DFT results

| formula | space group | system | method | remark | result |
|---|---|---|---|---|---|
| baddeleyite-type HfO$_{2}$ | - | Mo$_{i}$ center | r²SCAN | the spin is unsure; a lower state may be missing | m$_{loc}$(Mo), q = -1, PAW-sphere projection 0.90 μ_B |
| rhombohedral Bi2Se3 | R-3m | Mo on Bi's site | r2SCAN+rVV10 | the spin is unsure | m$_{loc}$(Mo), q = 0, PAW-sphere projection 2.47 μ_B |